When C1 Ge4 Si1 Sn4 in P1 is calculated with HSE06, the theoretical E_gap is 0.4 eV.

When ordered LuSe0.8S0.2 in I4/mmm is calculated with AM05, the theoretical E_gap is 0.0 eV.

We ran mBEEF on Al3Sb2As in Cmcm (+1.2% uniaxial strain along [001]) and found that its theoretical E_gap is 0.0 eV.

We ran r²SCAN+D3(BJ)-ATM on C10H5ClO3 in P-1 (at 2 GPa) and found that its theoretical E_gap is 2.5 eV.

We ran PBEsol on O7 Si2 Y2 in Fd-3m (-1% [110] uniaxial strain) and found that its theoretical E_gap is 4.9 eV.

When As1 Cd1 Co2 P1 in I4mm is calculated with HSE06, the theoretical E_gap is 0.0 eV.

We ran HSE06 on CaCd2SSe2 in Imm2 and found that its theoretical E_gap is 2.2 eV.

We ran HSE06 on Pt10 Ta1 Ti1 in Pmmm and found that its theoretical E_gap is 0.0 eV.

When As2 Ga2 In1 P1 in P3m1 (ε_biax = +3% in the (0001) plane) is calculated with HSE06, the theoretical E_gap is 0.8 eV.

We ran HSE06 on Mo2 O8 Zr1 in P-3m1 and found that its theoretical E_gap is 4.5 eV.

We ran HISS+SOC on C5H5ClIN in P21/m and found that its theoretical E_gap is 3.2 eV.

When GeIBr2 in C2/m is calculated with GW (G₀W₀@r²SCAN), the theoretical E_gap is 4.7 eV.

We ran SCAN on Cs1 F6 Ir1 in R-3m and found that its theoretical E_gap is 0.0 eV.

We ran HSE06 on Au1 Na3 Te2 in I4132 (+3.6% axial strain along [111] at fixed cross-section) and found that its theoretical E_gap is 2.9 eV.

We ran GW (G₀W₀@r²SCAN) on PbGe4O9 in C2 (+3.6% uniaxial strain along [100]) (remark: doubtful: the k-points may have missed a band edge, or a crossing of bands) and found that its theoretical E_gap is 5.5 eV.

When Cd1 Cu2 O4 in I41/a (ε_biax = +3% in the (001) plane) is calculated with r²SCAN+D4, the theoretical E_gap is 0.5 eV.

When FeCo3Zn4 in P4/mmm is calculated with PBEsol+DMFT, the theoretical E_gap is 0.0 eV.

We ran HSE06 on Co7 W1 in Fm-3m (ε_biax = +2% in the (001) plane) and found that its theoretical E_gap is 0.0 eV.

When Cs1 I3 Pb1 in Cmcm (ε_biax = +1.6% in the (001) plane) is calculated with HSE06, the theoretical E_gap is 3.1 eV.

We ran AM05 on Cl2 Hg1 O2 Pb1 Sr1 in Cm and found that its theoretical E_gap is 2.8 eV.

We ran mBJ on AgCd2InSe4 in Cm and found that its theoretical E_gap is 0.8 eV.

We ran PBEsol+SOC on B2 Ru1 W2 in P4/mbm and found that its theoretical E_gap is 0.0 eV.

When Ge1 O4 Zr1 in I41/a is calculated with HSE06, the theoretical E_gap is 5.8 eV.

When ordered Hf0.125Zr0.875 in Immm (ε_biax = +2.4% in the (100) plane) is calculated with PBEsol, the theoretical E_gap is 0.0 eV.